Computed values

compound & system & theory & remark & lg θ$_{eq}$ for molecular adsorption at 250 °C, with no reactions considered \\
\hline
dehydrated amorphous SiO$_2$ with 1.4 free OH groups per nm² and strained, exposed Si atoms & HfCl4 adsorbed on a full inhibitor layer of aniline (bound by aniline → C6H6N* + H*; 1.4 per nm²), less one molecule per cell,, 1.45 nm² supercell, gas pressure 10 Pa & transition-state theory on r2SCAN+rVV10 & not checked against measurements; one patch of a glass that a learned potential made; the slab has a lower form; with estimated vibrations & -0.4 \\